## sphalerite-type cadmium telluride, Re_Cd, charge +1, atom: Cd with 4 Te at 2.82 to 2.93 Å, 4.6 Å from the defect
r2SCAN ΔSCF results
remark: such values missed their lab check, which had only other elements
EB(Cd 3d) − EB(Cd 3d, perfect crystal): 0.21 eV
Cd 3d initial-state CLS vs. defect-free bulk: 0.28 eV
core-hole screening component of the cadmium 3d XPS chemical shift vs. the defect-free crystal: -0.07 eV